Computed values

Compound; Space group; System; Method; Remark; Result
As3 Ga2 In1; Cmc2₁, orthorhombic; -; PET-MAD-S 1.6 (machine-learned potential); -; E_form -0.40 eV per atom
Al2 Hf1 Mg1 O6; R3, rhombohedral; at the lattice parameters of MgSc₂HfO₆; DFT (PBEsol); -; low-frequency dielectric constant 25.3
As1 In2 N1; P3m1, trigonal; (10-10) plane strained biaxially by -3%; r2SCAN meta-GGA; doubtful; "λ 0.191; electron mean free path at 300 K 15.95 nm"
Al4 Cu1 In1 O8; R3m, rhombohedral; -; r2SCAN+D3(BJ); doubtful; hole conductivity effective mass (directional harmonic mean) 5.410 m₀
HgPtCl6; C2/m; -3% uniaxial strain along [001]; RS-DDH; -; theoretical lowest direct bandgap 3.146 eV
Cd1 H6 Sr2; Fm-3m, cubic; at the lattice parameters of Ba₂CdH₆; evGW0@r2SCAN; -; theoretical E_g 2.99 eV
Ni1 Si2 Y2 Zn1; Pmm2, orthorhombic; under 10 GPa; HSE06 hybrid DFT; -; theoretical E_g 0.00 eV
GaAl3Sb4; P-43m; -; evGW0@PBEsol; -; theoretical E_g 1.09 eV
As3 Ga3 In1 N1; Pm, monoclinic; -; rSCAN; -; average DOS within approximately ±0.2 eV of the Fermi level 0.031 states/eV per atom
titanium phosphide; Fm-3m, cubic; -; DFT (PBEsol); -; cell volume per atom 15.0 A^3/atom
Al1 Ga3 In2 P6; P3m1, trigonal; -; GFN1-xTB (tight binding); without LO-TO splitting; highest-frequency Γ mode without LO–TO splitting 398 cm-1
Al3 Cu2; P-3m1, trigonal; -; r2SCAN-L; -; cell volume per atom 14.6 A^3/atom